YB2C (100) surface (space group Pbam), 10.0 Å thin film by PET-OMAD-S (machine-learned potential) → surface energy γ 2.51 J m-2
Y2ScInN4 (space group R3m), Ti_In, 1 in every 4 substituted by PBEsol → substitutional energy -3.23 eV
SrSiAs2 (110) surface (space group I-42d), 12.6 Å thin film by r2SCAN → E_vac − E_VBM 4.24 eV
Yb5Ag3 (space group Fmmm), Hf substituting for Yb (9-fold site), 1 in 20 by SOGGA11 (remark: doubtful) → density of states N(E) averaged over approximately EF ± 0.4 eV 0.654 states/eV per atom
Ni2SnAs (001) surface (space group Pmmn), 13.0 Å thin film by PBEsol → vacuum work function 4.45 eV
Au4Ag2Li3 (space group C2/m) by optPBE-vdW → density of states N(E) averaged over approximately EF ± 0.4 eV 0.249 states/eV per atom
HfSeTe (110) surface (space group F-43m), 11.0 Å thin film by MS-PBEl → E_vac − E_VBM 5.12 eV
V3Mo3Sb2 (space group R32), W_Mo, 1 in every 12 substituted by PBEsol → density of states N(E) averaged over approximately EF ± 0.4 eV 0.622 states/eV per atom
InNH5OF4 (space group P-1), V_H⁰ (site 3 of 5), supercell of 24 atoms by LDA → cell spin magnetic moment 1 μB, maximum site-projected spin moment 0.648 μB
Mg3Ga13 (space group Amm2), V_Ga⁰ (site 1 of 7), 32-atom supercell, Mg-rich conditions by r2SCAN+rVV10 (remark: doubtful) → energy of formation 0.05 eV
scandium monotelluride (11-20) surface (space group P6_3/mmc), 10.2 Å thin film by LDA → density of states N(E) averaged over approximately EF ± 0.4 eV 0.887 states/eV per atom
SrCrMn2F8 (100) surface (space group Cmmm), 10.5 Å thin film by HSEsol (remark: not the ground state) → E_vac − E_VBM 5.08 eV